1. L21 Ni2CuSn: DFT-PBE density 9.254 g/cm^3, mean nearest-neighbor separation 2.594 angstrom, a-axis length 5.991 angstrom, mean distance between the copper site and the 8 closest atoms 2.594 angstrom; vs experiment: a = 5.934 Å (D0_3)
2. W3GaC (Pm-3m, no. 221): DFT-PBEsol formation energy 0.3 eV per atom
3. Ga3As2Sb (I-4m2, no. 119): DFT-PBEsol (remark: doubtful) C44 43.59 GPa, Poisson's ratio from the Hill-averaged bulk and shear moduli 0.252, Vickers hardness (empirical model) 5.304 GPa, longitudinal acoustic velocity (polycrystalline average) 4.422 km/s, polycrystalline transverse sound velocity 2.547 km/s, θ_D from elastic constants 289.6 K
4. BaTi2SnO6 (P4/mmm, no. 123), using the SrTi2SnO6 cell parameters: DFT-r2SCAN (remark: doubtful) hole effective mass (harmonic mean over directions) 1.340 m_e